First-principles data

crystal  case  functional  remark  result
monoclinic ZrO$_{2}$(-111), hydroxylated (4.5 bridging OH per nm²)  reaction O-H* + HfCl4 → O-HfCl3* + HCl at a full inhibitor layer of (dimethylamino)trimethylsilane (bound by SiMe3(NMe2) + H* → SiC3H9* + C2H7N; 3.0 per nm²), 10 Pa gas pressure, 1.33 nm² cell  transition-state theory on optB88-vdW//r2SCAN+rVV10  not checked against measurements; from a constrained structure, not a true saddle; the top may be a constrained point on the way into the layer; with estimated vibrations  log10 of the rate constant of the reaction from the adsorbed state in s⁻¹ (250 °C) -4.4
OH-terminated a-MoO$_{3}$ (4.1 OH/nm²) as a model for molybdenum native oxide  reaction O-H* + MoO2Cl2 → O-MoO2Cl* + HCl at a full inhibitor layer of ethanol (bound by EtOH + OH* → C2H5O* + H2O; 3.4 per nm²), less one molecule per cell,, 10 Pa gas pressure, 1.46 nm² cell  transition-state theory on HSE06-D3(BJ)//r2SCAN+rVV10  not checked against measurements; from a constrained structure, not a true saddle; one patch of a glass that a learned potential made; with estimated vibrations  log10 of the rate constant of the reaction from the adsorbed state in s⁻¹ (400 °C) 7.0
hydroxylated hexagonal La$_{2}$O$_{3}$(0001) slab with a surface OH concentration of 10.0 nm⁻²  reaction O-H* + Ru(EtCp)2 → O-Ru(EtCp)* + EtCpH (Ru(EtCp)2 = bis(ethylcyclopentadienyl)ruthenium) at a full inhibitor layer of butanethiol (bound by BuSH + OH* → C4H9S* + H2O; 5.8 per nm²), 1.20 nm² supercell  rev-vdW-DF2//r2SCAN+rVV10  not checked against measurements; from a constrained structure, not a true saddle; the slab has a lower form; the surface has many forms, and lower ones may exist  transition-state energy (relative to the separated reactants) 12.27 eV; shift of the transition-state energy by the inhibitor (inhibited less uninhibited surface, each at its best site) 10.82 eV
a-Al$_{2}$O$_{3}$ (7.2 OH/nm²)  reaction O-H* + AsH3 → O-AsH2* + H2 (with that O pulled off the surface in the product's settled form, so that the unit has no bond to the surface), 10 Pa gas pressure, 1.11 nm² cell  transition-state theory on optB88-vdW//r2SCAN+rVV10  r2SCAN+rVV10 missed its lab check on sticking probabilities; a lower path may exist; a product has no bond to the surface, and might desorb; includes a surface proton's move; one patch of a glass that a learned potential made; the slab has a lower form  log10 of the reverse rate constant in s⁻¹ (250 °C) -1.0
hydrogen-terminated silicon (110) surface with one H atom on each topmost Si  reaction Si-H* + Hf(NEtMe)4 → Si-Hf(NEtMe)3* + HNEtMe (Hf(NEtMe)4 = tetrakis(ethylmethylamido)hafnium), 10 Pa gas pressure, 1.25 nm² cell  transition-state theory on HSE06-D3(BJ)//r2SCAN+rVV10  r2SCAN+rVV10 missed its lab check on sticking probabilities; a higher saddle may lie on the way; crowded by its periodic images  Arrhenius activation energy of the reaction from the adsorbed state (250 °C) 0.70 eV; log10 of the rate constant of the reaction from the adsorbed state in s⁻¹ (250 °C) 5.6
amorphous Si3N4 with 4.3 NH2 and 4.3 NH per nm²  bis(hexafluoroacetylacetonato)copper adsorbed, 2.33 nm² cell  transition-state theory on HSE06-D3(BJ)//r2SCAN+rVV10  not checked against measurements; a lower, reacted state exists; one patch of a glass that a learned potential made; the slab has a lower form  Arrhenius activation energy of molecular desorption (250 °C) 1.51 eV; log10 of the rate constant of molecular desorption in s⁻¹ (150 °C) 0.9; log10 of the rate constant of molecular desorption in s⁻¹ (250 °C) 4.3; log10 of the rate constant of molecular desorption in s⁻¹ (350 °C) 6.7; log10 of the rate constant of molecular desorption in s⁻¹ (450 °C) 8.3
bare W(110) surface  dichlorobis(cyclopentadienyl)hafnium adsorbed on a full inhibitor layer of aniline (bound by aniline → C6H6N* + ½ H2; 2.7 per nm²), less one molecule per cell,, 1.48 nm² supercell  r2SCAN+rVV10  not checked against measurements  molecular adsorption energy (negative if bound) -1.52 eV
bare C54-TiSi2(001)  H2 adsorbed on a full inhibitor layer of trimethoxy(propyl)silane (bound by Si(nPr)(OMe)3 → SiC5H13O2* + CH3O*; 1.3 per nm²), 1.57 nm² cell  RPBE//r2SCAN+rVV10  r2SCAN+rVV10 missed its lab check on layers' densities and losses; the slab has a lower form  molecular adsorption energy (negative if bound) -0.35 eV